Simulation summary

We ran HSE on interstitial H adjacent to C at the Si position in α-quartz SiO2 (P3221) (charge 0, spin 1/2, about C1 symmetry, nucleus: O with 1 C at 1.33 Å and 1 Si at 1.60 Å, 1.33 Å from the atom with the most spin) (remark: this charge is never the stable one) and found that its ¹⁷O Fermi contact term is -58.2 MHz, its b(¹⁷O) in A∥ = a + 2b is -15.4 MHz, its ¹⁷O quadrupole coupling constant is -10.3 MHz, its asymmetry parameter of the electric-field-gradient (EFG) tensor is 0.16, its Voronoi atomic spin population ρ is 0.091 electrons and its s contribution to the site's PAW-sphere spin magnetisation is 0.006 electrons.

We ran r2SCAN-D4//PBE0-D3(BJ) on the gas-phase reaction TiBr4 + H2 → TiHBr3 + HBr (remark: not checked against measurements; the saddle lies below the separated products) and found that its one-step activation enthalpy at 298 K relative to the separated reactants is 174.1 kJ mol⁻¹.

We ran HSE06-D3(BJ)//r2SCAN+rVV10 on the reaction O-H* + Hf(MeCp)2Me2 → O-Hf(MeCp)2Me* + CH4 (Hf(MeCp)2Me2 = dimethylbis(methylcyclopentadienyl)hafnium) on amorphous HfO2 surface with an OH density of 6.7 nm⁻² (surface cell area 1.19 nm²) (remark: r2SCAN+rVV10 missed its lab check on barriers; a higher saddle may lie on the way; an approximate top, which may be no true saddle; one patch of a glass that a learned potential made) and found that its apparent activation energy relative to the separated reactants is -0.63 eV.

We ran ωB97X-D3(BJ) on gaseous CH2=CHCN⁻ (doublet, anion of: acrylonitrile) (remark: more diffuse functions might bind the anion more; the ion is at best metastable) and found that its Hirshfeld atomic spin population of the C with no bonded H neighbors is 0.08 and its integrated spin density on the N atom (Hirshfeld partitioning) is 0.17.

When In on Ti's site in tetragonal PbTiO3 (P4mm) is calculated with r²SCAN (remark: this charge state isn't settled), the Bader charge on In for defect charge state q = +1 is 1.98 e.

When the recoil ejection of Mo from the surface of bare Mo(211) (kick along the outward normal to the Mo atom, which has 8 Mo-Mo bonds to the surface and is outermost, 0.97 nm² cell at 0 K, one trajectory after a recoil of 7.444 eV) is calculated with r2SCAN molecular dynamics, the perpendicular kinetic energy E⊥ of Mo at 14.89 fs is 6.09 eV, the perpendicular kinetic energy E⊥ of Mo at 28.43 fs is 4.67 eV, the perpendicular kinetic energy E⊥ of Mo at 47.36 fs is 3.34 eV, the perpendicular kinetic energy E⊥ of Mo at 69.83 fs is 2.32 eV, the perpendicular kinetic energy E⊥ of Mo at 92.15 fs is 1.65 eV and the perpendicular kinetic energy E⊥ of Mo at 124.73 fs is 1.06 eV.

When N_O in low-density a-InGaZnO4 (4.75 g/cm³) (site-averaged) is calculated with HSE (remark: a learned potential made the glass; not checked against measurements, and a related check on crystals missed; the sites that gave a value needn't be typical), the energy of reaction of ½N2 with the oxygen vacancy of charge +2 to give a filled site of charge -1 (Fermi level at the bottom of the conduction band, negative if energetically favourable) is -0.41 eV.

When cyclo[C(CHC)CHCHCHCH] adsorbed on Ru(10-11) is calculated with optB88-vdW//rev-vdW-DF2 (remark: the same calculation in rev-vdW-DF2 missed its lab check), the energy of formation from CH4(g) and H2(g) is 5.42 eV.

We ran r2SCAN on r2SCAN+rVV10 geometries on one Ar atom in a-SiCN:H with 21 at.% H (modeled as Si46N32C26H28) (remark: not checked against measurements; the glass is a bond-switching model) and found that its activation energy for permeation, from the gas phase to the top of the easiest path through the glass (median of 5 cells) is 2.91 eV and its energy barrier for diffusion along the easiest path through the glass (highest point minus lowest-energy site, median of 5 supercells) is 2.54 eV.

We ran DD-r2SCAN on F at the O position in sinoite (Si2N2O) (lowest-energy structure taken separately for each charge) (remark: not checked against measurements) and found that its lowest eigenvalue of the elastic dipole tensor in charge state -1, with the Fermi level at the VBM (positive for lattice expansion) is -10.7 eV, its middle eigenvalue of the elastic dipole tensor, charge state -1, EF at the valence band maximum (positive for lattice expansion) is -1.8 eV and its largest elastic dipole eigenvalue at charge -1, Fermi energy at the valence-band maximum (positive if the lattice expands) is 1.6 eV.

When polar orthorhombic (Pca21) Hf0.5Zr0.5O2 with Gd on 12.5% of the cation sites and Nb on 12.5% of the cation sites (zero external stress, random alloy modelled by one Hf12Zr12Gd4Nb4O64 SQS) is calculated with r2SCAN+rVV10, the average AIM (Bader) charge of Gd is 2.20 e, the average AIM (Bader) charge of Hf is 2.73 e, the average AIM (Bader) charge of Zr is 2.69 e, the average AIM (Bader) charge of Nb is 2.87 e and the average AIM (Bader) charge of O is -1.33 e.

We ran r2SCAN + a Boltzmann size-effect model on Ca2MgPd2 (Immm) ((011) top surface, current along [100], single crystal with fully diffuse surfaces) (remark: not checked against measurements; its bulk resistivity comes from a calculation that missed its lab check) and found that its thin-film resistivity at 295 K and 5 nm thickness is 16.0 μΩ cm, its thin-film resistivity at 295 K and 10 nm thickness is 11.2 μΩ cm and its thin-film resistivity at 295 K and 20 nm thickness is 8.61 μΩ cm.

We ran transition-state theory on HSE06-D3(BJ)//r2SCAN+rVV10 on the reaction N-H* + HfCpCl3 → N-Hf(C5H5)Cl2* + HCl (HfCpCl3 = trichloro(cyclopentadienyl)hafnium) at a full inhibitor layer of acetylacetone (enol) (bound by Hacac + NH2* → C5H7O2* + NH3; 3.4 per nm²) on a-Si3N4 slab terminated by NH2 (4.3 nm⁻²) and NH (4.3 nm⁻²) (1.16 nm² periodic slab, gas held at 10 Pa) (remark: not checked against measurements; from a constrained structure, not a true saddle; its edge-sharing tetrahedra may be unusually reactive; one patch of a glass that a learned potential made; the final products' energy is unknown; the slab has a lower form; with estimated vibrations) and found that its base-10 logarithm of the per-site net rate in s⁻¹ at 150 °C, assuming no competing reactions is -64.1, its base-10 logarithm of the per-site net rate in s⁻¹ at 250 °C, assuming no competing reactions is -52.6 and its base-10 logarithm of the per-site net rate in s⁻¹ at 350 °C, assuming no competing reactions is -44.7.

When the activated complex through which Ir(CH2CHCH2)(CO)3 and AlH3 exchange ligands in the gas phase to form IrH(CO)3 and AlH2(CH2CHCH2) (singlet PES) is calculated with ωB97X-D3(BJ), the imaginary-mode wavenumber (magnitude) is 116 1/cm and the Σq_Hirshfeld (atoms of reactant 1) is 0.25 e.

When the reaction MoOCl4 → MoOCl3* + Cl* at a full inhibitor layer of acetylacetone (enol) (bound by Hacac → C5H7O2* + ½ H2; 3.4 per nm²) on TiN (100), bare (surface cell area 1.78 nm²) is calculated with rev-vdW-DF2//r2SCAN+rVV10 (remark: not checked against measurements; a product has no bond to the surface, and might desorb; its electronic state is in doubt), the reaction energy before product desorption, relative to the separated reactants is -1.68 eV.

When the 2D heterojunction of monolayer HfS2 and polar α-In2Se3-structured monolayer Ga2S3 (1×1 on 1×1 supercell, polar layer strained to match, polarization pointing away from HfS2, which sits on the sixfold-coordinated side) is calculated with rev-vdW-DF2 (remark: not checked against measurements), the VBM relative to the vacuum level above is -6.527 eV and the conduction band minimum relative to the top vacuum level is -5.400 eV.

We ran LAK on r2SCAN geometries on InGaZnO4 (R3m) with Al on 25% of the Ga sites (3.1×10²¹ cm⁻³) (crystal with Ga and Zn in separate layers, periodic array of neutral dopants, at the undoped r2SCAN lattice, no spin-orbit coupling) (remark: the same calculation in HSE06 missed its lab check) and found that its theoretical doped-minus-undoped band gap difference using the host-like band edges is 0.132 eV.

We ran DD-PBE0 on HSE06 geometries on interstitial C adjacent to substitutional Zn in diamond cubic Si (Fd-3m) (charge -1, spin 1/2, about C2v symmetry, nucleus: Si with 4 Si at 2.37 to 2.46 Å, 3.84 Å from the atom with the most spin, mean of 2 alike) (remark: a lower, rearranged state exists; the isotropic part lacks core polarization) and found that its ²⁹Si isotropic hf coupling (Axx + Ayy + Azz)/3 is 5.38 MHz and its anisotropic ²⁹Si hyperfine constant b (A∥ = a + 2b) is 0.04 MHz.

When the reaction Ta((CH3)3CN)(N(CH3)2)(NH3)* → Ta((CH3)3CN)(HN(CH3)2)(NH2)* on N-terminated ε-TaN(10-11) is calculated with optB88-vdW//rev-vdW-DF2 (remark: the same calculation in rev-vdW-DF2 missed its lab check), the reaction barrier measured from the adsorbed reactant is 1.56 eV.

When hexagonal WC is calculated with RPBE + Boltzmann transport (remark: the same calculation in r2SCAN missed its lab check), the λa at 295 K, electron mean free path from (ρλ)_a/ρph,a is 19.7 nm, the c-axis electron mean free path at 295 K, ρλ/ρph is 23.4 nm, the λe along a (current-weighted, T = 295 K) is 22.3 nm and the c-axis electron mean free path at 295 K (current-weighted average) is 25.8 nm.

We ran RPBE on Al-site Ru at the [1-10] symmetric tilt Σ3 (111) grain boundary in CsCl-type RuAl (boundary-plane supercell of 0.62 nm² containing one antisite atom) (remark: not checked against measurements) and found that its min E_seg vs. substitutional solute in bulk RuAl (E_seg < 0: segregation favored) is -0.52 eV.

We ran r2SCAN with a full core hole on an O atom (of a hydroxyl; neighbours Zn at 2.01 Å (which has 4 O), In at 2.29 Å (6 O), In at 2.40 Å (5 O); H at 0.993 Å; 0.99 Å from the defect) at interstitial H (charge +1; as a hydroxyl; nearest metals Zn at 2.3 Å, Zn at 2.3 Å, In at 2.6 Å, Ga at 2.8 Å and In at 3.0 Å) in amorphous oxide with a metal composition of In:Ga:Zn = 2:1:1 (broadened by 1 eV, energy scale aligned to the experimental peak of ZnO) (remark: not checked against measurements; a learned potential made the glass) and found that its maximum cross-section σ_max of the 1st of 2 O K-edge absorption peaks is 1.11 Mb and its absolute height of the 2nd of 2 peaks in the oxygen K-edge absorption spectrum is 1.28 Mb.

When the removal of one surface atom as ZnF2(g) on fluorinated wurtzite ZnO(0001) (5.6 bridging F/nm²) after adsorption of 3.7 HF/nm² (1.08 nm² supercell) is calculated with HSE06//r2SCAN+rVV10 (remark: not checked against measurements; a rebuilt layer, which a real surface needn't reach; an upper bound; the polar slab has an unscreened field), the minimum removal energy over the sites sampled, any ligands coming from the surface is 3.36 eV.

We ran rev-vdW-DF2 on r2SCAN+rVV10 geometries on the reaction Hf-O + H2O → Hf-OH + H-O of one molecule with one Hf-O bond in Hf2Si2O5N2 (amorphous) (one representative scissile bond of 2.36 Å making angles of 91° and 124° at O, first shells: 6 O and 1 N around the attacked Hf, 3 Hf around the leaving O) (remark: not checked against measurements; a learned potential made the glass; the search is unsure in glasses with a metal) and found that its reactant complex energy with respect to the isolated molecule and the empty glass is -0.16 eV.

We ran ωB97M-V without VV10//ωB97X-D3(BJ) on gaseous GeEt3 (name: triethylgermanium) and found that its μ_tot is 0.58 D.

When H on the O site of o-Hf0.5Zr0.5O2 sandwiched between TiN(111) electrodes having 5.6 more O per nm² (site coordinated to 2 Hf and 3 Ti, 1.9 Å from the electrode's surface plane at interface 1, 6.3×10¹³ cm⁻²) is calculated with GGA-PBEsol (remark: one site in one model), the number of electrons transferred from the defect to the electrode (Bader) is 0.21 and the QTAIM atomic charge of H is -0.63 e.

When wurtzite GaN co-doped with Be (16.7% of cation sites) and Zr (16.7% of cation sites) (fully relaxed, single Ga32Be8Zr8N48 SQS, single domain) is calculated with DFT-LDA (remark: not checked against measurements), the piezoelectric coefficient e33 is 2.23 C m⁻², the piezoelectric coefficient e31 is -0.68 C m⁻², the piezoelectric coefficient e15 is -0.25 C m⁻² and the clamped-film piezoelectric coefficient e31,f is -1.68 C m⁻².

When the gas-phase ion-pair formation e⁻ + SnMeEt → SnMe⁺ + C2H5⁻ + e⁻ is calculated with ωB97M-V//ωB97X-D3(BJ) (remark: not checked against measurements), the thermochemical reaction threshold ΔE(0 K) is 9.12 eV.

We ran DD-PBE0 on N_O in amorphous In-Ga-Zn-O (In:Ga:Zn = 4:2:3) (O site with d(O–Zn) = 1.90 Å and d(O–In) = 2.05, 2.19 Å in the defect-free cell) (remark: a learned potential made the glass; not checked against measurements, and a related check on crystals missed; a single hole may be bound too weakly; one site in one model; may include the glass's own relaxation) and found that its effective electron correlation energy (U) is -0.18 eV.

When Cu on In's site in bixbyite In2O3 (Ia-3) (charge -1, spin 1/2, on the In site with 6 O at a mean 2.19 Å, about C2 symmetry, nucleus: Cu with 4 O at 1.99 to 2.17 Å, part of the defect and with the most spin) is calculated with PBEsol on HSE06 geometries (remark: transition-metal guests' couplings missed their lab check; the orbital term is left out, and may be large), the axial hyperfine parameter b of copper-63 (A∥ = a_iso + 2b) is -193 MHz.

When P on Ag's site in Ag (Fm-3m) is calculated with RPBE (remark: the same calculation in PBEsol missed its lab check), the elastic dipole P, with Pij = P δij (positive for expansion of the host) is -1.4 eV.

When ψ-In2Au3 (r2SCAN lattice parameters and atomic positions) is calculated with GGA-PBEsol (remark: the lattice has imaginary phonons at 295 K in one or more functionals), the ballistic conductance per unit area across the (0001) plane is 0.540 ×10¹⁵ S/m², the ballistic conductance per unit area across the (10-10) plane is 0.620 ×10¹⁵ S/m², the ballistic conductance per unit area across the (11-20) plane is 0.604 ×10¹⁵ S/m² and the ballistic conductance per unit area across the (10-11) plane is 0.617 ×10¹⁵ S/m².